DFT results

a-GaZnO (Ga:Zn = 1:1), O atom (neighbours Ga at 1.86 Å (which has 3 O), Zn at 1.90 Å (4 O), Zn at 1.94 Å (5 O); 2.87 Å from the defect) at an O vacancy (charge +1; the missing O was bonded to 2 Ga and 1 Zn; nearest metals Ga at 1.6 Å, Zn at 2.6 Å, Ga at 2.7 Å, Ga at 3.1 Å and Zn at 3.2 Å) | LAK on r2SCAN geometries (remark: not checked against measurements; a learned potential made the glass; this form is never the stable one in HSE06) | isotropic ¹⁷O hyperfine coupling: -65.3 MHz | principal ¹⁷O hyperfine value (smallest in size): -53.6 MHz | principal ¹⁷O hyperfine value (middle in size): -54.0 MHz | principal ¹⁷O hyperfine value (largest in size): -88.2 MHz